Simulation summary

[r2SCAN+SOC] Li2AuSn2 (I41/amd), (001) surface, 19.6 Å film: calculated band gap = 0.00 eV
[HISS] Au5Hf (Cmmm, no. 65), (010) face, d_slab = 18.1 Å: calculated band gap = 0.00 eV
[r2SCAN+D4] ferruccite (sodium tetrafluoroborate): calculated band gap = 9.20 eV
[r2SCAN+SOC] Ga4Rh2IrSr (R-3m, no. 166): calculated band gap = 0.00 eV
[vdW-DF3-opt2] CuAu3, slab model of the (0001) surface, film thickness ca. 12 Å, {0001} surface in the underlying hexagonal setting, Zn substitution at the outermost Au positions: calculated band gap = 0.00 eV
[HSE06] Nb2Mg3CaN6 (P1, no. 1): calculated band gap = 2.28 eV
[PBEsol] In3Pd2Sc3 (P-62m, no. 189), (10-10) face, d_slab = 12.8 Å: calculated band gap = 0.00 eV
[HISS] NiCo2Fe3 (P4mm, no. 99): calculated band gap = 0.00 eV